Calculated properties

We ran r2SCAN on elpasolite Rb2KScF6 (space group Fm-3m) and found that its computed band gap is 7.4 eV. When BaAg4In2 (space group I4/mcm) is calculated with r2SCAN, the unscreened plasma energy of free electrons is 4.97 eV, the least unscreened plasma energy over polarisations is 4.68 eV, the lowest plasmon is 8.83 eV, the plasmonic quality −ε1/ε2 at 633 nm is 0.13, the sunlight absorbed by an opaque piece is 36 % and the daylight through a 10 nm film is 28 %.